Computed values

| Formula | Space group | Case | Functional | D(E) averaged from about 0.2 eV below to about 0.2 eV above EF [states/eV per atom] | avg. Fermi velocity vF [10⁵ m/s] | Strain energy per atom [meV/atom] | Mean in-plane stress σ∥ (positive = tensile) [GPa] |
|---|---|---|---|---|---|---|---|
| RuCoAl2 | P4/mmm | (001)-plane biaxial strain: -1.6% | PBEsol | 0.536 | 4.102 | 7.128 | -5.636 |